GAM gives monoclinic SrAl2O4 (C2, #5) an incompressibility of 80 GPa. DFT (PBEsol) gives triclinic Rb2Al2Se3S (P1, #1) an incompressibility of 16 GPa. DFT (PBEsol) predicts that trigonal BaMgAsH (P3m1, #156) has an incompressibility of 40 GPa. PET-MAD-S 1.6 (machine-learned potential) gives tetragonal HfAg4Zn5 (P4/mmm, #123) an incompressibility of 94 GPa. DFT (PBEsol) predicts that TaNbMo10 (C2/m) has an incompressibility of 268 GPa. PET-OMat-S (machine-learned potential) gives rhombohedral Mg2RhAl3 (R-3m, #166) an incompressibility of 96 GPa. SevenNet-0 (machine-learned potential) gives orthorhombic IrNi2CuAl4 (Pmm2, #25) (remark: doubtful: it relaxed to a cell whose proportions differ from the given one's by over 8%) an incompressibility of 155 GPa. DFT (PBEsol) gives Y4HfN5 (I4/m) an incompressibility of 191 GPa. MACE-MPA-0 (machine-learned potential) predicts that trigonal CaMgRu2O6 (P312, #149) (remark: not the ground state) has an incompressibility of 111 GPa. DFT (r2SCAN) gives hexagonal Sc2NbB6 (P6/mmm, #191) an incompressibility of 230 GPa. Stillinger-Weber (force field) gives orthorhombic Zn2TeSe (Pmc2_1, #26) an incompressibility of 74 GPa. MACE-MPA-0 (machine-learned potential) gives cubic LaAgInGa (F-43m, #216) an incompressibility of 57 GPa.